Computed values

c-Si, Os interstitial, charge -1, spin 1/2, about D2d symmetry, nucleus: Si with 4 Si at 2.35 to 2.38 Å and 1 Os at 2.70 Å, 2.7 Å from the atom with the most spin, mean of 4 alike by r2SCAN on HSE06 geometries → integrated spin magnetization in the atom's Voronoi volume 0.008 electrons